Crystal	System	Method	Result
first transition state in the aqueous cleavage of the B-O bond of B(OH)F-OSi(OH)3 (a cluster model of borosilicate glass) by H3PO4 with H3O⁺	3 further explicit waters, etchant at 1 mol/L, its parts already together, associative path; at this point: B-O forms	ωB97M-V/SMD//B3LYP-D4	B(central)–O(leaving) Wiberg index 0.92; charge of the central B in Knizia's intrinsic atomic orbital scheme 1.00 e; IAO charge on the leaving O -0.87 e; WBI(B–O, forming) 0.26
second transition state in the aqueous cleavage of the B-O bond of B(OH)2-OSi(OH)3 (a cluster model of borosilicate glass) by HF2⁻	6 further explicit waters, etchant at 1 mol/L, associative path; at this point: H transfer	ωB97M-V/SMD//B3LYP-D4	B(central)–O(leaving) Wiberg index 0.61; charge of the central B in Knizia's intrinsic atomic orbital scheme 0.94 e; IAO charge on the leaving O -0.82 e
third transition state in the aqueous cleavage of the B-O bond of B(OH)2-OSi(OH)3 (a cluster model of borosilicate glass) by H3PO4	4 further explicit waters, etchant at 1 mol/L, associative path; at this point: B-O breaks	ωB97M-V/SMD//B3LYP-D4	B(central)–O(leaving) Wiberg index 0.27; charge of the central B in Knizia's intrinsic atomic orbital scheme 0.93 e; IAO charge on the leaving O -0.84 e
fourth transition state in the aqueous cleavage of the B-O bond of B(OH)2-OSi(OH)3 (a cluster model of borosilicate glass) by HF	1 further explicit water, etchant at 1 mol/L, associative path; at this point: B-O breaks	ωB97M-V/SMD//B3LYP-D4	B(central)–O(leaving) Wiberg index 0.30; charge of the central B in Knizia's intrinsic atomic orbital scheme 1.00 e; IAO charge on the leaving O -0.83 e